| Compound | Space group | Functional | Result |
|---|---|---|---|
| MgPd₂Ag | #123 | PBEsol | V/N 15.5 A^3/atom |
| ordered Mg₀.₅Cd₀.₂₅Zn₀.₂₅Te | #160 | MS0 | electron effective mass m* 0.14 m_0 |